Task: estimate the r²SCAN+rVV10 result for bis(ethylcyclopentadienyl)ruthenium adsorbed on a full inhibitor layer of aniline (bound by aniline + OH* → C6H6N* + H2O; 3.3 per nm²), less one molecule per cell, on hydroxylated hexagonal La2O3(0001), with 10.0 OH per nm² (1.20 nm² cell) (remark: the slab has a lower form; the surface has many forms, and lower ones may exist).
Answer: shortest distance from the molecule's H to the surface's La 3.35 Å, height of the precursor's Ru above the undisturbed layer's top heavy atom 0.3 Å and net Bader charge of the adsorbed molecule -0.01 e